Calculated properties

* ZnAl4As4Se (R3m): rSCAN (remark: doubtful: it includes the strain energy of another functional's geometry) E_f -0.68 eV atom⁻¹
* MgMn2O8 (P-3m1): r2SCAN+rVV10 E_f -1.51 eV atom⁻¹
* SrAg2Zn (R3m): rev-vdW-DF2 (remark: doubtful: it includes the strain energy of another functional's geometry) E_f -0.21 eV atom⁻¹
* ZrCoC (P-62m): DFT-PBEsol E_f -0.40 eV atom⁻¹